Computed values

Task: estimate the ωB97M-V//ωB97X-D3(BJ) result for the gas-phase dissociative ionization e⁻ + AlCl(NEt2) → AlCl + NEt2⁺ (rearranged) + 2 e⁻ (remark: not checked against measurements).
Answer: reaction threshold energy from thermochemistry at 0 K 6.73 eV

Task: estimate the B2GP-PLYP-D3(BJ)//ωB97X-D3(BJ) result for the gas-phase dissociative ionization e⁻ + CH2CHO → CH2=C=O + H⁺ + 2 e⁻ (parent molecule: vinoxy radical) (remark: not checked against measurements).
Answer: reaction threshold energy from thermochemistry at 0 K 14.99 eV

Q: What does r2SCAN-D4//ωB97X-D3(BJ) give for the gas-phase dissociative ionization e⁻ + CH2OH → HOCH⁺ + H + 2 e⁻ (parent molecule: hydroxymethyl radical) (remark: not checked against measurements)?
A: The reaction threshold energy from thermochemistry at 0 K is 12.36 eV.

Task: estimate the r2SCAN-D4//ωB97X-D3(BJ) result for the EI fragmentation Al(CF3)2 + e⁻ → [CF3]⁺ + Al(CF3) + 2e⁻ (gas phase) (remark: not checked against measurements).
Answer: reaction threshold energy from thermochemistry at 0 K 10.88 eV

Task: estimate the B2GP-PLYP-D3(BJ)//ωB97X-D3(BJ) result for the gas-phase dissociative electron attachment e⁻ + n-C4H10 → nPr + CH3⁻ (parent molecule: butane) (remark: not checked against measurements).
Answer: reaction threshold energy from thermochemistry at 0 K 3.70 eV

Task: estimate the B2GP-PLYP-D3(BJ)//ωB97X-D3(BJ) result for the gas-phase dissociative ionization e⁻ + PHEt → PH + C2H5⁺ + 2 e⁻ (remark: not checked against measurements).
Answer: reaction threshold energy from thermochemistry at 0 K 10.77 eV

Q: What does B2GP-PLYP-D3(BJ)//ωB97X-D3(BJ) give for the gas-phase dissociative electron attachment e⁻ + ZrCl2(NEtMe) → ZrCl(NEtMe)⁻ + Cl (remark: not checked against measurements)?
A: The reaction threshold energy from thermochemistry at 0 K is 4.66 eV.

Q: What does r2SCAN-D4//ωB97X-D3(BJ) give for ion-pair dissociation of gaseous SiI into Si⁺ and I⁻ by electron impact (remark: not checked against measurements)?
A: The reaction threshold energy from thermochemistry at 0 K is 8.42 eV.